Calculated properties

HSE06+D3(BJ)//r2SCAN+rVV10 run on lone rhenium adatom on the α-cristobalite SiO2(101) surface with 4.9 F atoms per square nanometre, unreacted with the surface (remark: the same calculation in r2SCAN+rVV10 missed its lab check; rests on an intact structure that is metastable against reacting with the surface) finished: energy required to remove the adatom from the surface to vacuum as a free atom = 0.34 eV